First-principles data

At the DFT (r2SCAN) level, CaNiCu (Cm) shows a reflectance at 450 nm of 53 %, a reflectance at 550 nm of 56 %, a reflectance at 633 nm of 57 % and a reflectance at 650 nm of 57 %.
According to DFT (r2SCAN), Sr2Au4InGa3 (P-4m2) has a reflectance at 450 nm of 66 %, a reflectance at 550 nm of 71 %, a reflectance at 633 nm of 69 % and a reflectance at 650 nm of 68 %.
According to DFT (r2SCAN), Hf3Ga2Al4 (C2/m) has a reflectance at 450 nm of 52 %, a reflectance at 550 nm of 54 %, a reflectance at 633 nm of 53 % and a reflectance at 650 nm of 54 %.
According to DFT (r2SCAN), V3Ru4Ge (Pmmm) has a reflectance at 450 nm of 61 %, a reflectance at 550 nm of 59 %, a reflectance at 633 nm of 59 % and a reflectance at 650 nm of 59 %.